Computed values

crystal  case  method  remark  defect–wall interaction energy, with attraction counted as positive [eV]  magnitude of the defect energy difference between the two domains [eV]
Zr in place of Hf at the 180° domain wall on (110) in polar orthorhombic (Pca21) Hf0.5Zr0.5O2  with the tetragonal pattern reversed and the polar layers in register, cations ordered in planes that alternate along c, charge 0, defect at (0.5, 0.5, 0) of the non-polar parent's cell, one defect per 74 Å² of wall  PBEsol on r2SCAN+rVV10 geometries  not checked against measurements  0.022  0.001